Calculated properties

CsCl-type NpAs (Pm-3m), (110) slab, thickness t = 7.3 Å by r²SCAN (remark: doubtful: it includes the strain energy of another functional's geometry) -> γ_surf 0.62 J/m^2
MgCo4Ga3 (R-3m), (11-20) surface, 10.1 Å film by r²SCAN -> γ_surf 1.91 J/m^2
cubic Mn3Ge (Pm-3m), (311) slab, thickness t = 4.3 Å by PBEsol (remark: doubtful) -> γ_surf 2.21 J/m^2
tetragonal Zn4Pt5Sc (P4/mmm), (101) slab, thickness t = 11.4 Å by r²SCAN -> γ_surf 1.73 J/m^2